formula  system  functional  remark  result
In at the [-111] Σ13 (431) symmetric tilt grain boundary in fcc Cu  solute coverage of one atom per 0.98 nm²  RPBE  only its sign in r2SCAN was checked against measurements  ΔW_sep per solute atom (Rice-Wang), solute at the most stable site of either fracture surface, negative for embrittlement -0.35 eV
Al at the coincidence interface of Ir(111) with TiN(001)  one solute atom per 1.02 nm², matched at 16:11 surface cells, rotated by 4.3°, TiN strained by 3.6% and 0.3%  RPBE  the same calculation in r2SCAN missed its lab check; an idealized interface, with no sites tried inside the TiN  change in ideal work of separation per segregant atom, Rice-Wang thermodynamic model, segregant on the Ir fracture surface (negative if embrittling) -0.19 eV
Rh impurity in the bcc-Mo Σ3(110) twist GB  solute coverage of one atom per 0.84 nm²  RPBE  only its sign in r2SCAN was checked against measurements  Rice-Wang ΔW_sep per solute, no solute migration to a better surface site after cleavage (< 0 embrittling) -0.44 eV
Ta segregated to the coincidence interface between Rh(111) and N-terminated wurtzite AlN(000-1)  Γ = 1/0.75 atoms/nm², 4:3 interface supercell, twisted by 30°, AlN lattice strained -0.1% and -0.1%  r2SCAN  this method missed its lab check; an idealized interface, with no sites tried inside the AlN  change in ideal work of separation per segregant atom, Rice-Wang thermodynamic model, segregant on the Rh fracture surface (negative if embrittling) 0.28 eV; change in the Griffith work of interfacial separation due to the solute (solute on the Rh fracture surface) 0.06 J m⁻²